First-principles data

| compound | space group | functional | average distance from Zn to its 4 nearest neighbors [Å] | average distance from Mg to its 4 nearest neighbors [Å] |
|---|---|---|---|---|
| ordered Mg0.75Zn0.25O | Cm | PBEsol | 1.988 | 1.974 |